{"compound": "CuC2N3", "space_group": "Pnma", "system": "-1% biaxial strain in the (001) plane", "method": "PBEsol", "energy relative to the unstrained cell [meV/atom]": 0.439, "mean in-plane stress, positive in tension [GPa]": -0.286}